Computed values

Within DFT (r2SCAN), monoclinic dysprosium orthoniobate is found to have a clamped-ion dielectric permittivity ε(∞) of 4.50, a phonon contribution to the static permittivity of 14.9, a refractive index of 2.12, a Δn of 0.114, a normal-incidence reflectivity from ε∞ of 0.129 and an electronic polarizability αe of 9.45 Å³ per formula unit.
Within DFT (r2SCAN), FeSbS in P21/c is found to have a clamped-ion dielectric permittivity ε(∞) of 22.8, a phonon contribution to the static permittivity of 11.0, a refractive index of 4.78, a Δn of 0.080, a normal-incidence reflectivity from ε∞ of 0.428 and an electronic polarizability αe of 10.4 Å³ per formula unit.
La3AsS6 in Cmc21 was studied in r2SCAN and r2SCAN+rVV10, where its clamped-ion dielectric permittivity ε(∞) equals 6.13, its phonon contribution to the static permittivity equals 7.28, its refractive index equals 2.48, its Δn equals 0.039, its normal-incidence reflectivity from ε∞ equals 0.180 and its electronic polarizability αe equals 40.7 Å³ per formula unit.
Within hybrid DFT (HSE06), SrCa3Mn2O8 in P4mm is found to have a clamped-ion dielectric permittivity ε(∞) of 4.95, a refractive index of 2.22, a Δn of 0.046, a normal-incidence reflectivity from ε∞ of 0.144 and an electronic polarizability αe of 22.5 Å³ per formula unit.
bandylite (Cu[B(OH)4]Cl) was studied in hybrid DFT (HSE06), where its clamped-ion dielectric permittivity ε(∞) equals 2.74, its refractive index equals 1.66, its Δn equals 0.072, its normal-incidence reflectivity from ε∞ equals 0.061 and its electronic polarizability αe equals 9.36 Å³ per formula unit. In the lab, Cu[B(OH)4]Cl (P4/n) shows a refractive index of 1.692 (bandylite, at 589 nm, single listed value).
BaCu2(TeO3)2Cl2 in P21 was studied in r2SCAN and HSE06, where its clamped-ion dielectric permittivity ε(∞) equals 3.74, its phonon contribution to the static permittivity equals 6.18, its refractive index equals 1.93, its Δn equals 0.024, its normal-incidence reflectivity from ε∞ equals 0.101 and its electronic polarizability αe equals 26.1 Å³ per formula unit.
Within hybrid DFT (HSE06), Ba2Bi2O7 in Imma, #74 is found to have a clamped-ion dielectric permittivity ε(∞) of 4.70, a refractive index of 2.17, a Δn of 0.044, a normal-incidence reflectivity from ε∞ of 0.136 and an electronic polarizability αe of 23.8 Å³ per formula unit.
Mg3MnTe4 in P-4m2 was studied in hybrid DFT (HSE06), where its clamped-ion dielectric permittivity ε(∞) equals 5.23, its refractive index equals 2.29, its Δn equals 0.013, its normal-incidence reflectivity from ε∞ equals 0.153 and its electronic polarizability αe equals 36.6 Å³ per formula unit.